{"compound": "B3CsS5", "space_group": "P1", "method": "DFT-r2SCAN", "formation enthalpy [eV atom⁻¹]": -0.78}
{"compound": "ordered Sr0.75Ca0.25S", "space_group": "Cmmm", "method": "vdW-DF-C09", "formation enthalpy [eV atom⁻¹]": -2.48}
{"compound": "Al3Ge2Mg3Pd", "space_group": "P-62m", "method": "SCAN+rVV10", "remark": "doubtful: it includes the strain energy of another functional's geometry", "formation enthalpy [eV atom⁻¹]": -0.44}
{"compound": "C4MoSi2Ti", "space_group": "P3m1", "method": "PET-OMat-S (machine-learned potential)", "formation enthalpy [eV atom⁻¹]": 0.10}
{"compound": "Ni3Sb", "space_group": "I4/mmm", "observed": "Ni3Sb (δ, Pmmn): formation enthalpy -75.3 kJ/mol", "method": "vdW-DF-cx", "formation enthalpy [eV atom⁻¹]": -0.16}
{"compound": "HgBe4SSe4", "space_group": "R3m", "method": "DFT-HSE06", "formation enthalpy [eV atom⁻¹]": -0.75}
{"compound": "In2Rb", "space_group": "Imma", "method": "optPBE-vdW", "formation enthalpy [eV atom⁻¹]": -0.18}
{"compound": "Ge2HgSn2Te5", "space_group": "Imm2", "method": "DFT-r2SCAN", "formation enthalpy [eV atom⁻¹]": -0.11}
{"compound": "Sc2Zn", "space_group": "I4/mmm", "method": "OFR2", "formation enthalpy [eV atom⁻¹]": -0.23}
{"compound": "ordered InP0.25As0.25Sb0.5", "space_group": "Pmm2", "method": "optPBE-vdW", "formation enthalpy [eV atom⁻¹]": -0.13}
{"compound": "ordered TiRhAs0.5P0.5", "space_group": "P-4m2", "method": "DFT-HSE06", "formation enthalpy [eV atom⁻¹]": -1.19}
{"compound": "I2OSr2", "space_group": "Ibam", "method": "DFT (LDA)", "remark": "doubtful: it includes the strain energy of another functional's geometry", "formation enthalpy [eV atom⁻¹]": -2.51}
{"compound": "O3SbSr", "space_group": "R-3", "method": "DFT-PBEsol", "formation enthalpy [eV atom⁻¹]": -2.09}
{"compound": "BaHfP2", "space_group": "R-3m", "method": "DFT-r2SCAN", "formation enthalpy [eV atom⁻¹]": -1.32}
{"compound": "RhTiZr", "space_group": "P4/nmm", "method": "DFT-HSE06", "formation enthalpy [eV atom⁻¹]": -0.69}
{"compound": "ordered In0.25Ga0.75P", "space_group": "Amm2", "method": "PET-OMAD-S+D3(BJ) (machine-learned potential)", "formation enthalpy [eV atom⁻¹]": -0.30}
{"compound": "Ag2GeTe4Zn", "space_group": "I-4", "method": "DFT-PBEsol", "formation enthalpy [eV atom⁻¹]": -0.12}
{"compound": "GaRuZn2", "space_group": "P63/mmc", "method": "DFT-r2SCAN", "formation enthalpy [eV atom⁻¹]": -0.12}
{"compound": "NbPd4", "space_group": "I4/m", "method": "DFT-r2SCAN", "formation enthalpy [eV atom⁻¹]": -0.37}
{"compound": "Sc2TiZn", "space_group": "P4/mmm", "method": "RPA@r²SCAN", "formation enthalpy [eV atom⁻¹]": -0.14}
{"compound": "AgLaMoO8W", "space_group": "I-4", "method": "r²SCAN+rVV10", "formation enthalpy [eV atom⁻¹]": -2.44}
{"compound": "HfN2Sc2", "space_group": "R-3m", "method": "rVV10", "formation enthalpy [eV atom⁻¹]": -1.54}
{"compound": "ordered Mg0.25Hg0.75S0.5Se0.5", "space_group": "R3m", "method": "DFT-HSE06", "formation enthalpy [eV atom⁻¹]": -0.38}
{"compound": "Cd2SnPbPSb3", "space_group": "P1", "method": "LAK", "remark": "doubtful: it includes the strain energy of another functional's geometry", "formation enthalpy [eV atom⁻¹]": -0.07}
{"compound": "MgSb2Sr2", "space_group": "Cmc21", "method": "PET-MAD-S 1.6 (machine-learned potential)", "formation enthalpy [eV atom⁻¹]": -1.14}
{"compound": "MgScYAl", "space_group": "F-43m", "method": "DFT-HSE06", "formation enthalpy [eV atom⁻¹]": -0.34}
{"compound": "ordered Al0.5Ga0.5P0.5As0.25Sb0.25", "space_group": "Pmm2", "method": "DFT-HSE06", "formation enthalpy [eV atom⁻¹]": -0.47}
{"compound": "kesterite Cu2GeS4Zn", "space_group": "I-4", "method": "DFT-r2SCAN", "formation enthalpy [eV atom⁻¹]": -0.58}
{"compound": "ordered AgGe0.5Si0.5Se2", "space_group": "Fmm2", "method": "DFT-r2SCAN", "formation enthalpy [eV atom⁻¹]": -0.26}
{"compound": "AsBiCs2LiNa3", "space_group": "Pm", "method": "DFT-HSE06", "formation enthalpy [eV atom⁻¹]": -0.46}
{"compound": "Hf2Al", "space_group": "P63/mmc", "method": "DFT-HSE06", "formation enthalpy [eV atom⁻¹]": -0.29}
{"compound": "NPtV3", "space_group": "Pm-3m", "method": "DFT-HSE06", "formation enthalpy [eV atom⁻¹]": -0.87}